Computed values

Task: estimate the r2SCAN meta-GGA result for the Na_Sr–Hᵢ center in antiferrodistortive strontium titanium trioxide (charge 0, C1 but nearly Cs symmetry, atom: the defect's H, with 1 O, 1 Na and 1 Sr as neighbours) (remark: the perfect host has unstable modes in r2SCAN).
Answer: highest single-atom vibrational wavenumber with all other atoms frozen 3638 cm-1, second-highest vibrational wavenumber from the single-atom partial Hessian (all other atoms frozen) 750 cm-1 and Einstein wavenumber along the softest principal axis (all other atoms fixed) 640 cm-1

Q: What does r2SCAN molecular dynamics give for the arsenic recoil atom in InGaAs₂ (CuAu-ordered zinc blende structure, bonded to 2 Ga and 2 In, 144-atom cell at 0 K, kicked along [1 -0.47 -0.69], 56° from pointing at a bonded neighbour, on a line that passes 1.2 Å from the In atom 4.8 Å ahead)?
A: The peak displacement of the struck atom (6.91 eV recoil) is 2.56 Å, the peak displacement of the struck atom (8.29 eV recoil) is 2.88 Å, the peak displacement of the struck atom (9.95 eV recoil) is 3.40 Å, the peak displacement of the struck atom (11.9 eV recoil) is 4.54 Å, the peak displacement of the struck atom (13.1 eV recoil) is 5.89 Å and the peak displacement of the struck atom (14.3 eV recoil) is 6.66 Å.

Task: estimate the B3LYP-D4/C-PCM result for the first transition state in the aqueous cleavage of the Si-O bond of Si(CH3)2-O in the ring Si(CH3)2O(SiH2O) (a cluster model of a low-k organosilicate) by water (helped by H3PO4) (3 further explicit waters, etchant at 1 mol/L, associative path; at this point: Si-O forms).
Answer: length of the Si–O bond to the leaving group 1.734 Å, modulus of the imaginary frequency ωi 51 cm-1, d(Si–O) of the forming bond 3.129 Å and angle of the bond being formed to the leaving-group bond 75 deg

Q: What does rev-vdW-DF2 give for the reaction HCHO* → HCO* + H* on Mo(110) precovered with 2.9 (CH3)3CN per nm² (1.75 nm² cell) (remark: not checked against measurements)?
A: The ΔrE for separately adsorbed species is -0.40 eV.

Task: estimate the r2SCAN meta-GGA result for the Be_Ga–O_As center in GaAs (gallium monoarsenide) (charge 0) (remark: such values missed their lab check; one k-point can split like atoms by about 0.3 eV).
Answer: initial-state EB(defective) − EB(pristine) for As 3d, averaged over 3 atoms 3.0 Å from the defect center -0.23 eV, initial-state EB(defective) − EB(pristine) for As 3d, averaged over 2 atoms 4.0 Å from the defect center 0.06 eV and initial-state EB(defective) − EB(pristine) for As 3d, averaged over 3 atoms 5.1 Å from the defect center 0.01 eV

Task: estimate the DD-PBE0 on HSE06 geometries result for Bi on Si's site next to Te on Si's site in diamond cubic Si (Fd-3m) (charge 0, spin 1/2, about C3v symmetry, nucleus: Bi with 3 Si at 2.62 to 2.63 Å and 1 Te at 3.21 Å, part of the defect, 3.99 Å from the atom with the most spin) (remark: probably depends on the cell's size).
Answer: atomic spin population (Voronoi partitioning) 0.010 electrons

Task: estimate the r2SCAN meta-GGA result for Ag3Sn (Pmmn) (D0a structure, axes b < c < a, in shear on (001) along [010], other stresses relaxed).
Answer: lowest phonon frequency on a small supercell's q-grid at shear strain γ = 10.5% (zone-center acoustic modes omitted, negative for an unstable mode) 1.56 THz

Task: estimate the PBE0-D3(BJ)/SMD//B3LYP-D4 result for Si–Si bond scission by OH⁻ in water for the silicon model cluster Si(SiH₃)F₂–SiH₃ (6 further explicit waters, etchant at 1 mol/L, associative path) (remark: this method missed its lab check; the vibrations don't confirm a saddle).
Answer: ΔG‡ at 25 °C (maximum rise in G from the reactants or any prior minimum) 37.2 kJ mol⁻¹ and decadic logarithm of the Eyring–Polanyi rate per bond in s⁻¹ at 25 °C with etchant at 1 mol dm⁻³ 6.3

Q: What does HISS give for an interstitial H atom near the interface of HfO₂ with GaN(0001) (1.3 Å into the amorphous HfO2 from interface 1, the Ga face, (0001), of GaN against HfO2, bonded to 1 O at charge +1, bonded to 2 Hf at charge -1, Fermi level at the VBM of GaN, against H2 molecules) (remark: one site in one model; not checked against measurements)?
A: The formation energy for a defect charge of +1 is -3.39 eV.

Q: What does HSE06 hybrid DFT give for Tc on Ga's site in beta-Ga2O3 (C2/m) (charge +2, spin 1, on the Ga site with 6 O at a mean 2.00 Å, about C1 symmetry, nucleus: O with 2 Ga at 1.87 to 2.02 Å and 1 Tc at 1.95 Å, 1.95 Å from the atom with the most spin)?
A: The site-projected net spin of p character (PAW sphere) is 0.091 electrons.

Task: estimate the binary-encounter-Bethe (BEB) theory on G0W0 levels//ωB97X-D3(BJ) result for gaseous BH2Me (name: methylborane) (remark: this method missed its lab check).
Answer: maximum total EI cross section 5.97 Å²

Task: estimate the r2SCAN+rVV10 result for the band of the O-H stretch of hydrogen-bonded OH bonded to Si (the higher in wavenumber of 2 such; one mode per cell) at the reacting site after the step O-H* + Si(nPr)(OMe)3 → O-Si(OMe)3* + C3H8 on OH-terminated amorphous SiO₂ (4.1 OH nm⁻²) (1.5 nm² cell) (remark: not checked against measurements; one small patch, and a learned potential made the glass; the product may have lower forms).
Answer: IR intensity per cell from the dynamic dipole normal to the surface 4.1 km/mol

Task: estimate the HSE06 hybrid DFT result for the S_O–Ti_Hf center in baddeleyite-type hafnium(IV) oxide (charge +1, spin 1/2, on the O site with 3 Hf at a mean 2.08 Å, about C1 symmetry, nucleus: S with 1 O at 2.27 Å, 1 Ti at 2.32 Å and 3 Hf at 2.49 to 2.87 Å, part of the defect and with the most spin) (remark: this charge is never the stable one).
Answer: ³³S quadrupolar coupling constant CQ -31.8 MHz, η 0.20, atomic spin population (Voronoi partitioning) 0.507 electrons, net s-electron spin within the atom's projector augmented-wave sphere 0.016 electrons, site-projected net spin of p character (PAW sphere) 0.324 electrons and d-projected spin magnetization within the atom's PAW sphere 0.006 electrons

Q: What does LC-ωPBE-D3(BJ)/SMD//B3LYP-D4 give for Si-N bond breaking by H2O (aqueous, Si3N4 cluster model Si(NH₂)₃-NH₂) (2 further explicit waters, in pure water, associative path) (remark: this method missed its lab check; the change with temperature is unreliable; ωB97M-V's Si-N barriers are far below those from measured etch rates)?
A: The base-10 logarithm of the per-bond Eyring rate (s⁻¹) in neat water at 80 °C is -0.3 and the base-10 logarithm of the per-bond Eyring rate (s⁻¹) in neat water at 160 °C is 0.6.

Task: estimate the TASK result for O_i near the a-HfO₂/a-In₂O₃ interface (2.9 Å into the amorphous In2O3 from interface 2, bonded to 1 Hf + 2 In at charge +1, bonded to 4 In at charge -2) (remark: one site in one model; the defect moves or rebonds away from this site; a charge may be bound only by the small cell; its depth differs with its charge; the same calculation in HSE06 missed its lab check).
Answer: effective correlation energy U_eff at charge state 0 1.54 eV

Task: estimate the HSE06 hybrid DFT result for C on Si's site with added H near the interface of SiO2 on the polar faces of 4H-SiC (1.4 Å into the 4H-SiC from interface 2, the C face, (000-1), of 4H-SiC against SiO2) (remark: one site in one model; includes a wider rearrangement of the stack; its depth differs with its charge; not checked against measurements).
Answer: ΔEb (positive if bound) with respect to H_i 7.0 Å deep in the 4H-SiC, EF = E_VBM(4H-SiC) 1.27 eV